Calculated properties

Compound & Case & Theory & Remark & Stable charge with the Fermi level at the VBM of β-Ga2O3 [e] & Stable charge with the Fermi level at the CBM of β-Ga2O3 [e] \\
\hline
interstitial H near the interface of non-crystalline SiO2 on β-Ga2O3(-201) & 0.1 Å into the β-Ga2O3 from interface 2, bonded to 1 O at charge +1, bonded to 1 Ga at charge -1 & hybrid DFT (HSE06) & one site in one model; shallow levels aren't counted; its depth differs with its charge & 1 & -1 \\